Simulation summary

| Compound | Space group | Case | Functional | Remark | Result |
|---|---|---|---|---|---|
| Al3Ga4In3P4Sb6 | Cm | - | HSE06 hybrid DFT | - | min. Ga–1NN distance 2.369 Å; distance from Ga to its farthest first-shell neighbor 2.634 Å |
| AlGaO3 | C2/c | - | r2SCAN meta-GGA | - | min. Ga–1NN distance 1.816 Å; distance from Ga to its farthest first-shell neighbor 1.884 Å |
| Al2AsGaInSb3 | Pm | - | r2SCAN meta-GGA | - | min. Ga–1NN distance 2.585 Å; distance from Ga to its farthest first-shell neighbor 2.717 Å |
| Ga7AlN4P4 | P3m1 | +1.12% shear strain between [0001] and [11-20] | r2SCAN meta-GGA | doubtful: the differences between the cells may be largely numerical noise or rounding | min. Ga–1NN distance 1.942 Å; distance from Ga to its farthest first-shell neighbor 2.356 Å |
| AuCu2GaS4 | I-42m | - | r2SCAN meta-GGA | doubtful: two programs disagree under PBEsol | min. Ga–1NN distance 2.286 Å; distance from Ga to its farthest first-shell neighbor 2.286 Å |
| Ga2S3 | Cm | - | r2SCAN meta-GGA | - | min. Ga–1NN distance 2.184 Å; distance from Ga to its farthest first-shell neighbor 2.374 Å |
| AlGa3SeTe3 | Cm | - | HSE06+D3 | - | min. Ga–1NN distance 2.442 Å; distance from Ga to its farthest first-shell neighbor 2.646 Å |
| Ga2SeSi | I-42d | - | HSE06 hybrid DFT | doubtful: two programs disagree under PBEsol | min. Ga–1NN distance 2.388 Å |